α-cristobalite SiO2(101) with 4.9 single silanols per nm², etch step (*NH)(*O)2SiF + HF(g) → (*NH)(*O)SiF2 + *OH (HF breaking the Si-O back bond; NH in place of one of the site's O neighbours), 1.63 nm² cell by r2SCAN+rVV10 (remark: not checked against measurements) => pre-reaction adsorption energy (negative = favorable) -0.69 eV, product energy minus the sum of the isolated reactant energies 0.32 eV, product energy relative to the separated reactants at the best site found -0.42 eV
hydrogen-passivated (2×1) reconstruction of the silicon (001) surface, outside the reaction site, reaction SiH3CH3(g) → SiH2CH3* + H* (dissociative adsorption) at neighbouring atoms of two dimers in one row (bare Si and bare Si), A = 2.36 nm² per surface cell by RPBE//r2SCAN+rVV10 (remark: not checked against measurements) => adsorption energy prior to reaction, negative for binding 0.08 eV, reaction energy with the separated reactants as the zero of energy, to the product -1.97 eV